Q: What does r2SCAN meta-GGA give for Sr2Rh4BiAs3 (P-4m2, tetragonal)?
A: The DOS(EF) (with SOC) is 0.55 per eV per atom.

Task: estimate the r2SCAN meta-GGA result for CaLaAuSi3 (Fmmm).
Answer: DOS(EF) (with SOC) 0.44 per eV per atom

Q: What does r2SCAN+rVV10 give for LaIn3Te4 (R-3m, rhombohedral)?
A: The DOS(EF) (with SOC) is 0.20 per eV per atom.

Task: estimate the r2SCAN meta-GGA result for HfIrCu4 (F-43m).
Answer: DOS(EF) (with SOC) 0.86 per eV per atom and atomization energy per atom with SOC 4.96 eV per atom